Calculated properties

PBEsol ΔSCF on r2SCAN+rVV10 geometries run on hydroxylated m-HfO2(-111) slab with 2.3 singly coordinated and 2.3 bridge-bonded OH groups per nm² of surface, Hf atom (in HfI3; bonded to 3 I, and to 3 O of the surface) of reacted HfI4 (split into HfI3 (on Hf and O) and I (on Hf)), 0.76 nm⁻² coverage (remark: its lab check passed, but had no case like this; other products may be lower; less sure for a transition metal in a compound) finished: Hf 4f7/2 relative binding energy (substrate line set to zero) = 0.50 eV